Simulation summary

| Crystal | Case | Method | Remark | ε(+2/+1) − E_VBM (monoclinic HfO2) [eV] | ε(+1/0) − E_VBM (monoclinic HfO2) [eV] | ε(0/-1) − E_VBM (monoclinic HfO2) [eV] | ε(-1/-2) − E_VBM (monoclinic HfO2) [eV] |
|---|---|---|---|---|---|---|---|
| near-interface V_O, monoclinic HfO2(001) on amorphous SiO2 | interface 2 + 5.9 Å into m-HfO2, 3 hafnium neighbours | TASK | one site in one model; the same calculation in HSE06 missed its lab check | 3.46 | 3.89 | 5.11 | 5.29 |